First-principles data

Formula & Space group & System & Method & Remark & Result \\
\hline
Mg$_2$SbAsSe$_6$ & #146 & - & PBEsol+D3 & - & volume per atom 24.7 Å^3/atom \\
ordered Si$_{0.5}$Ge$_{0.5}$ & #11 & neutral Ge antisite on the Si site (GeSi) (next to 3 Ge and 1 Si), Ge-rich environment, 48 atoms per supercell & GGA-PBEsol & - & E$_f$ 0.01 eV \\
RaGa$_2$SiSe$_6$ & #1 & neutral Cu interstitial (Cu$_\text{i}$), periodic cell with 30 atoms & r²SCAN & - & maximum host-atom displacement 0.372 Å \\
SrCoSeO$_6$ & #149 & - & MACE-MPA-0 (machine-learned potential) & - & arithmetic mean of the Voigt and Reuss shear moduli 41.15 GPa; Hill Young's modulus E$_H$ 108.0 GPa; elastic constant C$_{11}$ 197.0 GPa; elastic constant C$_{12}$ 86.72 GPa; elastic constant C$_{13}$ 52.60 GPa; elastic constant C$_{33}$ 123.6 GPa \\
Ti$_6$Pb$_2$O & #164 & substitutional Sn on the Pb site (SnPb), 1/6 substitution & HSE & - & substitutional energy -0.88 eV \\
Ca$_3$Sb$_2$P & #173 & - & r²SCAN & - & power reflection coefficient at 589 nm 34.11 %; index of refraction n for 589 nm light 3.729; extinction coefficient at 589 nm 0.524; index of refraction n for 193 nm light 1.613; extinction coefficient at 193 nm 1.731 \\
Zr$_2$Ta$_3$Ge$_4$ & #14 & substitutional Nb on the Ta site (NbTa) (14-fold site), 1/12 substitution & HSE12s & - & density of electronic states g(E) within roughly 0.4 eV on either side of the Fermi level 0.307 states/eV per atom \\
Ir$_3$InB & #221 & - & vdW-DF3-opt1 & - & density of electronic states g(E) within roughly 0.4 eV on either side of the Fermi level 0.411 states/eV per atom \\
Hf2RuRh & P4/mmm & - & DFT-LDA & doubtful: it includes the strain energy of another functional's geometry & formation enthalpy -0.79 eV/atom \\
Ru2Si & C2/m & (001) surface, 5.4 Å film & GGA-PBEsol & - & work function φ 4.76 eV \\
Hg$_2$Zn$_3$S$_4$Se & #8 & (010) face, film thickness 3.9 Å & GGA-PBEsol & - & theoretical min. direct gap 1.937 eV \\
SrTaF$_7$ & #11 & - & PET-MAD-S 1.6+D3(BJ) (machine-learned potential) & - & formation enthalpy -3.86 eV/atom \\
Mg$_4$Ta$_3$TiN$_8$ & #166 & neutral vacant Ta site (VTa), 32-atom supercell, elemental reference states & r2SCAN+SOC & doubtful: it includes the strain energy of another functional's geometry & E$_f$ 4.27 eV \\
Hf$_4$Nb$_2$TiC$_7$ & #44 & substitutional Ge on the C site (GeC) (site 3 of 7), 1/14 substitution & GGA-PBEsol & - & substitutional energy 2.75 eV \\
K$_3$AlO$_3$ & #12 & substitutional Ge on the Al site (GeAl), 1/4 substitution & GGA-PBEsol & - & total magnetic moment per cell 0.955 μ_B; largest on-site spin moment 0.110 μ_B \\
La8PtPd5 & I-4 & neutral La vacancy (next to 3 Pd), 28-atom cell & optB88-vdW & - & density of electronic states g(E) within roughly 0.4 eV on either side of the Fermi level 0.893 states/eV per atom \\
Hf$_2$RuGe$_2$ & #127 & neutral vacant Hf site (VHf), 30-atom supercell, elemental reference states & DFT-LDA & doubtful: it includes the strain energy of another functional's geometry & E$_f$ 3.12 eV \\
ZrSn$_2$Se$_6$ & #164 & substitutional P on the Se site (PSe) (site 3 of 3), 1/24 substitution & r2SCAN+D3(BJ) & - & largest on-site spin moment 0.273 μ_B \\
MgPt$_2$Ni & #123 & neutral vacant Mg site (VMg), 32-atom supercell, elemental reference states & r2SCAN+rVV10 & doubtful: it includes the strain energy of another functional's geometry & E$_f$ 3.11 eV \\
TiSn$_4$S$_5$Se$_5$ & #8 & 2D form, thickness 1 layer & r2SCAN+rVV10 & - & formation enthalpy -0.61 eV/atom \\
CoCuSnBi & P3m1 & neutral Bi interstitial, 36-atom cell & r2SCAN+SOC & - & density of electronic states g(E) within roughly 0.4 eV on either side of the Fermi level 0.564 states/eV per atom \\
Ta$_2$Mo$_2$C$_3$ & #12 & (001) face, film thickness 5.2 Å & GGA-PBEsol & - & density of electronic states g(E) within roughly 0.2 eV on either side of the Fermi level 0.540 states/eV per atom \\
Bi$_2$Si$_3$O$_9$ & #176 & substitutional Mn on the Si site (MnSi), 1/6 substitution & PBEsol+SOC & - & total magnetic moment per cell 2.99 μ_B; largest on-site spin moment 2.512 μ_B; magnitude of the largest atomic orbital magnetic moment 0.030 μ_B \\
In$_6$PAs$_5$ & #146 & substitutional O on the As site (OAs) (site 2 of 3), 1/20 substitution & r2SCAN+D3(BJ) & doubtful & substitutional energy -0.65 eV \\
Bi$_2$Sb$_2$S$_3$Te$_3$ & #10 & - & r2SCAN+D4 & - & theoretical energy band gap 0.24 eV \\
molybdenum ditelluride & - & substitutional Al on the Mo site (AlMo) in a sheet, 1/12 substitution & GGA-PBEsol & - & total magnetic moment per cell 1 μ_B; largest on-site spin moment 0.106 μ_B \\
InAlBSb$_3$ & #44 & - & DFT-LDA & - & density of electronic states g(E) within roughly 0.4 eV on either side of the Fermi level 0.093 states/eV per atom \\
Zr$_2$FeIn & #123 & - & rMS-RPBEl & doubtful & average Fermi velocity 3.534 10⁵ m/s \\
manganese antimony telluride & #2 & substitutional In on the Mn site (InMn) (site 2 of 2), 1/4 substitution & GAM & not the ground state; doubtful: it includes the strain energy of another functional's geometry & substitutional energy 0.35 eV \\
NiBi2O6 & P42/mnm & - & PET-OMat-S (machine-learned potential) & - & wavenumber of the lowest-lying optical phonon at the Brillouin zone centre (negative if imaginary) -81.97 cm⁻¹ \\
VWMoMn & #216 & neutral vacant Mo site (Va$_\text{Mo}$), 32-atom supercell, elemental reference states & SOGGA & doubtful: the cells may be in different spin or electronic states, so their differences needn't come from the stated change & E$_f$ 2.32 eV \\
Pb3SnSeTe3 & Pmm2 & neutral Te interstitial, 32-atom cell & OFR2 & - & theoretical largest E$_g$ near the Fermi energy 0.245 eV; theoretical energy gap between occupied and unoccupied states 0.245 eV \\